Task: estimate the DFT (PBEsol) result for wz-AlN:Ca,Zr with 16.7% Ca and 16.7% Zr as percentages of all cation sites ((0001) film at 0% biaxial strain, one quasi-random Al32Ca8Zr8N48 cell, single domain) (remark: not checked against measurements).
Answer: C<sub>11</sub> 253 GPa, C<sub>12</sub> 129 GPa, C<sub>13</sub> 114 GPa, C<sub>33</sub> 201 GPa and C<sub>44</sub> 75 GPa

Task: estimate the RPBE//rev-vdW-DF2 result for loss of the cyclo-CCHCHCHCH ligand from Ru(cyclo-CCHCHCHCH)(C<sub>2</sub>H<sub>5</sub>)(CO)<sub>2</sub>* to the Ru(0001) surface, leaving Ru(C<sub>2</sub>H<sub>5</sub>)(CO)<sub>2</sub>* (remark: a ligand is bound by another atom than usual).
Answer: transition-state energy relative to the adsorbed reactant 1.13 eV

Q: What does PBE0-D3(BJ)//ωB97X-D3(BJ) give for the gas-phase dissociative ionization e⁻ + Al(NMe2) → Al⁺ + NMe2 + 2 e⁻ (remark: not checked against measurements)?
A: The thermodynamic threshold energy at 0 K is 9.68 eV.

Q: What does DFT (PBEsol) give for HfWSi in Pnma, orthorhombic (r2SCAN structure, axes b < a < c)?
A: The a-axis ρ₀λ figure of merit in the constant-mean-free-path approximation is 15.7 ×10⁻¹⁶ Ω m², the product of bulk resistivity and electron mean free path for current along b, with constant mean free path is 25.4 ×10⁻¹⁶ Ω m², the ρ₀λ product along c (constant mean free path approximation) is 20.4 ×10⁻¹⁶ Ω m² and the constant-mean-free-path ρλ (harmonic mean over the three principal axes) is 19.7 ×10⁻¹⁶ Ω m².

Q: What does PBEsol + Boltzmann transport with a constant mean free path give for hexagonal ZrRuP (r2SCAN structure) (remark: the same calculation in r2SCAN missed its lab check; so anisotropic that a polycrystal's value can lie far from the mean)?
A: The Hall carrier density at 295 K from the absolute value of the average Hall coefficient is 0.813 ×10²² cm⁻³ and the Hall-effect mobility at 295 K per nm of carrier mean free path is 4.97 cm²/(V s).

Task: estimate the r²SCAN on HSE06 geometries result for a F atom occupying a C lattice site in 4H-SiC in P6<sub>3</sub>mc, hexagonal (4H polytype, charge +2, spin 1/2, on the quasi-cubic site of C, about Cs symmetry, nucleus: C with 4 Si at 1.87 to 1.89 Å, 4.55 Å from the atom with the most spin, mean of 2 alike) (remark: this charge is never the stable one; in a test radical the isotropic part was over 25% off the all-electron value).
Answer: isotropic HFCC for ¹³C 17.6 MHz and dipolar part of the ¹³C hyperfine interaction, (A∥ − A<sub>iso</sub>)/2 0.56 MHz

Task: estimate the DFT (r2SCAN) result for the 12 O atoms (those within 4 Å of the defect) at an O vacancy holding one H (charge +1; as H on metal; the missing O was bonded to 3 In; nearest metals In at 2.0 Å, In at 2.1 Å, In at 2.5 Å, Ga at 3.2 Å and In at 3.5 Å) in amorphous In-Ga oxide (In:Ga = 1:1) (remark: not checked against measurements; a learned potential made the glass; without the cell's charged background, about 0.2 eV higher per unit of positive charge).
Answer: mean initial-state O 1s core-level shift (CLS) in binding energy vs. the same atoms without the defect 0.21 eV

Task: estimate the r²SCAN with semicore states result for an O atom (bonded to 4 Zn at 1.87 to 2.15 Å) in non-crystalline In–Ga–Zn oxide with [In]:[Ga]:[Zn] = 2:1:2 (defect-free, quenched sample 2) (remark: such values missed their lab check; a learned potential made the glass).
Answer: ¹⁷O quadrupolar coupling constant C_Q -2.01 MHz

Task: estimate the DD-r²SCAN result for N at an interstitial site in baddeleyite-type HfO<sub>2</sub> (net spin 0 μB at charge -1 and 1 μB at charge -2) (remark: one charge is never the lowest (negative U)).
Answer: transition level ε(-/2-) measured from the VBM 4.80 eV and transition level ε(-/2-) measured down from the CBM 1.78 eV

Q: What does transition-state theory on HSE06-D3(BJ)//r²SCAN+rVV10 with a CCSD(T) cluster correction give for the etch step (*O)3Si(OH) + HCl(g) → (*O)3SiCl + H2O(g) (HCl replacing OH) on amorphous SiO<sub>2</sub> surface with 1.4 free OH/nm² (at the Si that starts bonded to O at 1.62, O at 1.63, O at 1.65 and O at 1.66 Å, whose 1.62 Å bond breaks, 1.45 nm² cell) (remark: r2SCAN+rVV10 missed its lab check on barriers; one patch of a glass that a learned potential made; one site of one small amorphous model; the surface is metastable, as it has a lower form)?
A: The log₁₀ of the barrier-crossing rate (s⁻¹ per free site) from the gas phase at 25 °C and 1 Torr is -14.6, the log₁₀ of the barrier-crossing rate (s⁻¹ per free site) from the gas phase at 250 °C and 1 Torr is -7.3, the log₁₀ of the barrier-crossing rate (s⁻¹ per free site) from the gas phase at 600 °C and 1 Torr is -3.4, the log₁₀ of the surface reaction rate constant k (s⁻¹) from the adsorbed state at 25 °C is -10.6, the log₁₀ of the surface reaction rate constant k (s⁻¹) from the adsorbed state at 250 °C is -1.1 and the log₁₀ of the surface reaction rate constant k (s⁻¹) from the adsorbed state at 600 °C is 3.9.

Task: estimate the r²SCAN+rVV10 result for Ga-doped wurtzite Al<sub>0.75</sub>Sc<sub>0.25</sub>N with Ga on 50% of cation sites (stress-free, one quasi-random Ga24Sc12Al12N48 cell, uniform polarization reversal through the layered hexagonal structure) (remark: not checked against measurements).
Answer: ferroelectric switching barrier 235.5 meV per formula unit and energy offset of the reversed-polarization state from the starting state, without dopant migration 3.5 meV per formula unit

Q: What does r²SCAN-D4//ωB97X-D3(BJ) give for the WCl(OH) + Cl channel of gas-phase WCl<sub>2</sub>(OH) dissociation (remark: not checked against measurements; a ground state's spin is unsure)?
A: The energy required to break the bond at T = 0 K is 4.75 eV.